Formula	Space group	Method	Mean interband contribution to Im ε between 800 and 2500 nm	Volume-normalized absorption cross-section of a small spherical particle in water, averaged over λ = 700–1350 nm [μm² per μm³]	Volume-normalized absorption cross-section of a small spherical particle in water, averaged over λ = 400–700 nm [μm² per μm³]
orthorhombic Pd2 Si1 Tm1	Pnma	r²SCAN	30.9	5.0	17.0
Heusler Ni2HfAl	Fm-3m	r²SCAN	27.8	9.6	14.5
hexagonal Hf1 Sc1 Sn1	P6₃/mmc	r²SCAN	22.9	6.2	14.6
rhombohedral S2 Te1 Y4	R-3m	r²SCAN+rVV10	34.1	7.9	27.5
tetragonal Ba1 Ca4 Sr8	I4/m	r²SCAN	25.5	6.6	78.4
rhombohedral Cu1 Ga1 Sr2	R3m	r²SCAN	32.5	7.8	52.0
monoclinic K4 Nb15 O24	C2/m	r²SCAN	16.1	8.9	20.8
Zr2Se3	R-3	r²SCAN	17.5	11.3	15.1
monoclinic Co7 Pt3	C2/m	r²SCAN	51.2	3.5	12.9
Hf₂AlC MAX phase	-	r²SCAN	19.0	6.2	14.9
trigonal Pd1 Te5	P-3m1	r²SCAN	84.8	2.0	11.1
rhombohedral In3 Se4	R-3m	r²SCAN+rVV10	5.5	12.29	7.9
monoclinic N4 Ta2 Zr1	C2/m	r²SCAN	16.8	11.8	24.4
Co2TaAl	Fm-3m	r²SCAN	12.7	3.9	4.9
HfW3N4	Pm-3m	r²SCAN	66.7	0.9	18.3
hexagonal B1 Sn3 Zr5	P6₃/mcm	r²SCAN	23.3	5.3	12.5